[MACE-MPA-0 (machine-learned potential)] CaRuGa2 [Pnma], (100) face, 7.3-Å-thick slab: surface energy per unit area = 1.07 J/m2